Computed values

According to r2SCAN, H interstitial in an amorphous In-Ta mixed oxide (In:Ta = 5:1 by moles of metal) (EF = E_CBM, μ = ½E(H₂)) (remark: a learned potential made the glass; not checked against measurements; single trapped electrons weren't searched, and may be lower in hybrids) has a σ(E_f) over sites, q = +1 of 0.21 eV and a standard deviation σ of the site-resolved formation energies at charge -1 (hydridic H only at charge -1) of 0.32 eV. At the r2SCAN level, an O vacancy in amorphous In-Ga-Sn-Zn oxide (In:Ga:Sn:Zn = 2:1:1:2) (Fermi level at the conduction band minimum, against ½O2) (remark: a learned potential made the glass; not checked against measurements) shows a σ(E_f) over sites, q = +2 of 0.73 eV. At the HSE06 level, an O vacancy in amorphous In-Zn oxide (In:Zn = 5:1) (Fermi level at the conduction band minimum, against ½O2) (remark: a learned potential made the glass; not checked against measurements) shows a σ(E_f) over sites, q = +2 of 0.60 eV. According to HSE06, an O vacancy holding one H in amorphous In-Ti oxide (In:Ti = 5:1) (Fermi level at the conduction band minimum, against ½O2 and ½H2) (remark: a learned potential made the glass; not checked against measurements; single trapped electrons weren't searched, and may be lower in hybrids) has a σ(E_f) over sites, q = +1 of 0.32 eV.